Simulation summary

| crystal | symmetry | functional | mean Bader atomic volume of iron [Å^3] | mean Bader atomic volume of tin [Å^3] |
|---|---|---|---|---|
| Fe5Sn | P-3m1 | r2SCAN | 12.2 | 17.6 |